First-principles data

Br-terminated Si(100)-(2×1) (one Br per dimer atom), one impact of a neutral 5 eV Cl atom, incident along the normal, on a line that passes 0.93 Å from Br 2.1 Å above the top and 0.70 Å from Si at the top, slab at 0 K by r²SCAN molecular dynamics (remark: one trajectory, not a mean) → kinetic energy of the remaining atoms at the end of the simulation (483 fs) 1.37 eV, potential energy change at the end of the simulation (483 fs) 1.58 eV, energy lost to the surrounding solid (modeled as damping) by the end of the simulation at 483 fs 0.71 eV
restructured a-Si$_3$N$_4$ with NH$_2$ and NH, one impact of a neutral 25 eV O atom, incident along the normal, on a line that passes 1.12 Å from N 4.2 Å below the top and 0.41 Å from Si 5.2 Å below the top, slab at 0 K by r²SCAN molecular dynamics (remark: one trajectory, not a mean; a learned potential made the glass) → kinetic energy of the remaining atoms at the end of the simulation (273 fs) 6.03 eV, potential energy change at the end of the simulation (273 fs) 5.74 eV, energy lost to the surrounding solid (modeled as damping) by the end of the simulation at 273 fs 13.49 eV
amorphous Al$_2$O$_3$ bearing F, in a rearranged configuration, one impact of a neutral 50 eV Ar atom, incident along the normal, aimed at a point 0.1 Å from the highest Al atom, on a line that passes 0.84 Å from F 1.3 Å above the top and 0.10 Å from Al at the top, slab at 0 K by r²SCAN molecular dynamics (remark: one trajectory, not a mean; a learned potential made the glass) → kinetic energy of the remaining atoms at the end of the simulation (537 fs) 7.82 eV, potential energy change at the end of the simulation (537 fs) 9.59 eV, energy lost to the surrounding solid (modeled as damping) by the end of the simulation at 537 fs 31.85 eV